Calculated properties

[r2SCAN shifted to the HSE06 gap + spin-orbit coupling] FrLiF2 (space group C2/c): long-wavelength limit of the optical refractive index n∞ = 1.55, electronic part of the relative permittivity (εel) = 2.39, RI at 589 nm = 1.56, birefringence Δn at long wavelengths = 0.014, double refraction for 589 nm light = 0.015, V-number = 73
[r2SCAN shifted to the HSE06 gap] ScTm2Na3Se6 (space group No. 12): long-wavelength limit of the optical refractive index n∞ = 2.38, electronic part of the relative permittivity (εel) = 5.65, RI at 589 nm = 2.54, birefringence Δn at long wavelengths = 0.149, double refraction for 589 nm light = 0.210, optical absorption edge at 1 μm⁻¹ (direct transitions only) = 3.29 eV
[r2SCAN+rVV10 shifted to the HSE06 gap] C4H4N2O10V4Zn (space group No. 63): long-wavelength limit of the optical refractive index n∞ = 2.32, electronic part of the relative permittivity (εel) = 5.39, RI at 589 nm = 2.24, birefringence Δn at long wavelengths = 0.727, double refraction for 589 nm light = 0.737, optical absorption edge at 1 μm⁻¹ (direct transitions only) = 1.67 eV
[r2SCAN+rVV10 shifted to the HSE06 gap] Pb4SeCl6 (space group No. 8): long-wavelength limit of the optical refractive index n∞ = 2.39, electronic part of the relative permittivity (εel) = 5.71, RI at 589 nm = 2.54, birefringence Δn at long wavelengths = 0.053, double refraction for 589 nm light = 0.068, V-number = 12
[r2SCAN shifted to the HSE06 gap] PaNiTlS3 (space group No. 63): long-wavelength limit of the optical refractive index n∞ = 3.08, electronic part of the relative permittivity (εel) = 9.48, RI at 589 nm = 3.79, birefringence Δn at long wavelengths = 0.661, double refraction for 589 nm light = 1.220, optical absorption edge at 1 μm⁻¹ (direct transitions only) = 1.57 eV
[r2SCAN shifted to the HSE06 gap] Ag5B2F12 (space group No. 2): long-wavelength limit of the optical refractive index n∞ = 1.74, electronic part of the relative permittivity (εel) = 3.01, RI at 589 nm = 2.12, birefringence Δn at long wavelengths = 0.179, double refraction for 589 nm light = 0.599, optical absorption edge at 1 μm⁻¹ (direct transitions only) = 2.23 eV
[r2SCAN+rVV10 shifted to the HSE06 gap] TlNa2AsBr6 (space group No. 146): long-wavelength limit of the optical refractive index n∞ = 2.16, electronic part of the relative permittivity (εel) = 4.66, RI at 589 nm = 2.32, birefringence Δn at long wavelengths = 0.014, double refraction for 589 nm light = 0.017, V-number = 8.5
[r2SCAN+rVV10 shifted to the HSE06 gap] RhCdRbBr6 (space group No. 149): long-wavelength limit of the optical refractive index n∞ = 1.94, electronic part of the relative permittivity (εel) = 3.77, RI at 589 nm = 2.03, birefringence Δn at long wavelengths = 0.051, double refraction for 589 nm light = 0.069, V-number = 13